Calculated properties

Task: estimate the GGA-PBE result for a (010)-oriented surface of iron diantimonide (FeSb2) (space group Pnnm) (6.4 Å thick layer) (remark: doubtful: it includes the strain energy of another functional's geometry).
Answer: surface energy 0.98 J/m2